* FeSnAs (P4/nmm): r2SCAN+rVV10 mass density 7.07 g cm⁻³, energy relative to competing phases 43 meV per atom, crystal binding energy relative to isolated atoms 3.86 eV/atom, density of states at the Fermi level 0.44 per eV per atom
* Al2ZrO5 (Pbam): r²SCAN G-modulus 67 GPa, Young's modulus 178 GPa
* silver ruthenium chloride (Ag3RuCl6) (C2/m, No. 12): r2SCAN+rVV10 net spin moment 0.00 μB/atom
* GaAlTeS (R3m): r2SCAN's bands and phonons, by Fröhlich's formula Fröhlich coupling constant α of the more strongly coupled carrier (r2SCAN phonons) 0.4
* YHfGe<sub>2</sub>N<sub>5</sub> (P2<sub>1</sub>/c): r²SCAN net spin moment 0.00 μB/atom
* Mn<sub>2</sub>TcSi (I4/mmm): r²SCAN heat of formation -0.19 eV/atom
* Sr<sub>2</sub>Nb<sub>5</sub>O<sub>9</sub> (P4/mmm): r²SCAN net spin moment 0.00 μB/atom
* PaNi (Cmcm): r²SCAN net spin moment 0.00 μB/atom
* GeRuO<sub>3</sub> (Pmn2<sub>1</sub>): r²SCAN net spin moment 0.01 μB/atom
* Ni<sub>2</sub>Pd<sub>4</sub>Cu<sub>3</sub> (I4/mmm), double counting: fixed, bands: pbesol, kelvin: 600: PBEsol+DMFT at 600 K with a fixed double counting proportion of states on the magnetic ions at the poorer edge of the DMFT band gap, defined as 0 if the gap is absent or set by a broad band 0.00 %
* Ti<sub>3</sub>AuSb<sub>5</sub> (P2<sub>1</sub>/m): r2SCAN+rVV10 heat of formation -0.39 eV/atom
* AuHfTiO<sub>5</sub> (Pbcn): HSE06 heat of formation -2.51 eV/atom